Simulation summary

Within hybrid DFT (HSE06), the As–F complex (As_Si–Fᵢ) in c-silicon (charge +1, spin 1/2, about Cs symmetry, nucleus: Si with 4 Si at 2.34 to 2.35 Å, 5.59 Å from the atom with the most spin) (remark: this charge is never the stable one; probably depends on the cell's size) is found to have a net spin on the atom (in its Voronoi cell) of 0.013 electrons, a net s spin on the atom (in its PAW sphere) of 0.002 electrons and a net p spin on the atom (in its PAW sphere) of 0.003 electrons.
Fe on Si's site in α-quartz SiO2 (P3221) (charge -2, spin 2, about C2 symmetry, nucleus: Fe with 4 O at 1.95 Å, part of the defect and with the most spin) was studied in r2SCAN on HSE06 geometries, where its net spin on the atom (in its Voronoi cell) equals 3.647 electrons.
Within r2SCAN on HSE06 geometries, the As–vacancy complex (As_Si–V_C) in 4H-silicon carbide (4H polytype, charge 0, spin 1/2, on the hexagonal site of Si and the quasi-cubic site of C, about Cs symmetry, nucleus: Si with 3 C at 1.88 Å, with the most spin) is found to have a net spin on the atom (in its Voronoi cell) of 0.408 electrons.
The Al–H complex (Al_Hf–Hᵢ) in m-hafnia (charge +1, spin 1/2, about C1 symmetry, nucleus: Hf with 7 O at 2.02 to 2.25 Å, 2.2 Å from the atom with the most spin) was studied in DD-PBE0 on HSE06 geometries (remark: a lower, rearranged state exists), where its net spin on the atom (in its Voronoi cell) equals -0.007 electrons.